DFT results

crystal	case	theory	remark	result
clean Pt(111) surface	one impact of a neutral 4 eV Xe atom, θi = 45° from the normal, impact parameters b1 = 1.30 Å and b2 = 0.93 Å (both top-layer Pt), Ts = 0 K, depth = 0 at the topmost host atom, negative above	r²SCAN molecular dynamics	one trajectory, not a mean	projectile depth at 1.3 fs -4.39 angstrom; projectile depth at 27.2 fs -3.94 angstrom; projectile depth at 53.7 fs -3.47 angstrom; projectile depth at 80.1 fs -3.00 angstrom; projectile depth at 107.1 fs -2.55 angstrom; projectile depth at 136.2 fs -2.14 angstrom
graphite(0001)	one impact of a neutral 5 eV Ar atom, incident at 45° from the normal, on a line that passes 1.42 Å from C at the top and 0.43 Å from C at the top, slab at 0 K, depths below the host's highest atom, negative above it	r²SCAN molecular dynamics	one trajectory, not a mean	projectile depth at 98.8 fs -2.54 angstrom; projectile depth at 117 fs -2.87 angstrom; projectile depth at 135.2 fs -3.22 angstrom; projectile depth at 153.3 fs -3.56 angstrom; projectile depth at 171.5 fs -3.90 angstrom
amorphous SiO2 with 4.1 Si-CH3 per nm²	one impact of a neutral 25 eV Ar atom, incident along the normal, aimed at a point 0.1 Å from the highest Si atom, on a line that passes 1.28 Å from H 1.7 Å above the top and 1.40 Å from C 0.8 Å above the top, slab at 0 K, depths below the host's highest atom, negative above it	r²SCAN molecular dynamics	one trajectory, not a mean; a learned potential made the glass	projectile depth at 37.2 fs -0.98 angstrom; projectile depth at 54.2 fs -1.04 angstrom; projectile depth at 70.6 fs -1.53 angstrom; projectile depth at 85.6 fs -2.02 angstrom; projectile depth at 116 fs -3.01 angstrom; projectile depth at 130.8 fs -3.50 angstrom
clean Cu(111) surface	one impact of a neutral 50 eV Ar atom, normal incidence, impact parameters 0.71 and 1.90 Å to two top-layer Cu atoms, slab at 0 K, depth measured from the topmost host atom, positive inward	r²SCAN molecular dynamics	one trajectory, not a mean	projectile depth at 0.6 fs -3.96 angstrom; projectile depth at 4.6 fs -3.33 angstrom; projectile depth at 8.7 fs -2.70 angstrom; projectile depth at 12.8 fs -2.07 angstrom; projectile depth at 17.7 fs -1.34 angstrom; projectile depth at 20.7 fs -0.97 angstrom